Q: What does r2SCAN+rVV10 give for a shorted capacitor of polar (Pca21) ZrO2 (111) between Ru(0001) electrodes (6 cation planes thick, hcp Ru strained to fit the film, abrupt single-domain model, polarization counted from cubic fluorite, with 1/2 O added for each outermost cation at its top interface, polarized away from the top interface, at the interface that the polarization points toward) (remark: not checked against measurements)?
A: The interfacial separation (outermost film cations to first electrode plane) is 2.82 Å, the buckling of the interfacial electrode plane is 0.16 Å, the Q$_{Bader}$/A of the electrode's nearer half is -0.60 e/nm², the average Bader charge of the film's outermost O atoms is -1.28 e and the maximum vertical offset Δz of the film's O from its outermost cations (positive toward the electrode) is 0.81 Å.

Q: What does r2SCAN+rVV10 give for a short-circuited W(110)/HfO$_2$(001)/W(110) capacitor with a polar Pca2_1 film (8 cation planes thick, bcc W strained to fit the film, abrupt single-domain model, polarization counted from cubic fluorite, with 1/2 O removed for each outermost cation at its top interface, polarized away from the top interface, at the interface that the polarization points away from) (remark: not checked against measurements)?
A: The interfacial separation (outermost film cations to first electrode plane) is 2.71 Å, the buckling of the interfacial electrode plane is 0.27 Å, the Q$_{Bader}$/A of the electrode's nearer half is -0.34 e/nm², the average Bader charge of the film's outermost O atoms is -1.26 e and the maximum vertical offset Δz of the film's O from its outermost cations (positive toward the electrode) is 1.30 Å.

Task: estimate the r2SCAN+rVV10 result for a short-circuited RuO$_2$(100)/Hf$_{0.5}$Zr$_{0.5}$O$_2$(001)/RuO$_2$(100) capacitor with a polar Pca2_1 film and O-terminated electrodes (8 cation planes thick, ordered alloy, rutile RuO2 strained to fit the film, abrupt single-domain model, polarization counted from cubic fluorite, with 1/2 O removed and 1/2 N added for each outermost cation at its top interface, polarized away from the top interface, at the interface that the polarization points away from) (remark: not checked against measurements; an electrode reconstructed).
Answer: interfacial separation (outermost film cations to first electrode plane) 1.62 Å, buckling of the interfacial electrode plane 0.47 Å, Q$_{Bader}$/A of the electrode's nearer half -2.06 e/nm², average Bader charge of the film's outermost N atoms -0.53 e, average Bader charge of the film's outermost O atoms -1.14 e and maximum vertical offset Δz of the film's N from its outermost cations (positive toward the electrode) 1.50 Å

Task: estimate the r2SCAN+rVV10 result for ferroelectric orthorhombic (Pca2_1) Hf$_{0.5}$Zr$_{0.5}$O$_2$(001) sandwiched between short-circuited Ni(001) electrodes (N = 4 cation planes, ordered solid solution, fcc Ni coherently strained to the film, abrupt single-domain slab, P measured from cubic Fm-3m fluorite, interface the polarization points toward) (remark: not checked against measurements).
Answer: interfacial separation (outermost film cations to first electrode plane) 2.27 Å, buckling of the interfacial electrode plane 0.49 Å, Q$_{Bader}$/A of the electrode's nearer half -1.33 e/nm², mean magnetic moment in the electrode's first plane 0.63 μB, average Bader charge of the film's outermost O atoms -1.26 e and maximum vertical offset Δz of the film's O from its outermost cations (positive toward the electrode) 0.55 Å

Q: What does r2SCAN+rVV10 give for a shorted MIM capacitor with a wurtzite Al$_{0.67}$Sc$_{0.33}$N(0001) dielectric and Mo(110) electrodes (8 cation planes thick, ordered alloy with zigzag chains of the rarer cation, bcc Mo strained to fit the film, abrupt single-domain model, with W in place of the metal of the electrode's first plane at its top interface, polarized toward the top interface, at the interface that the polarization points away from) (remark: not checked against measurements)?
A: The interfacial separation (outermost film cations to first electrode plane) is 2.55 Å, the buckling of the interfacial electrode plane is 0.29 Å, the Q$_{Bader}$/A of the electrode's nearer half is 3.37 e/nm², the average Bader charge of the film's outermost N atoms is -2.01 e and the maximum vertical offset Δz of the film's N from its outermost cations (positive toward the electrode) is 0.86 Å.

Task: estimate the r2SCAN+rVV10 result for wurtzite Al$_{0.75}$Y$_{0.25}$N(0001) sandwiched between short-circuited Zr-terminated ZrB$_2$(0001) electrodes (8 cation planes thick, ordered alloy with zigzag chains of the rarer cation, AlB2-type ZrB2 strained to fit the film, abrupt single-domain model, at the interface that the polarization points toward) (remark: not checked against measurements; the electrode is strained by up to 5.6%).
Answer: interfacial separation (outermost film cations to first electrode plane) 2.54 Å, buckling of the interfacial electrode plane 0.17 Å, Q$_{Bader}$/A of the electrode's nearer half 3.02 e/nm², average Bader charge of the film's outermost N atoms -2.30 e and maximum vertical offset Δz of the film's N from its outermost cations (positive toward the electrode) -0.08 Å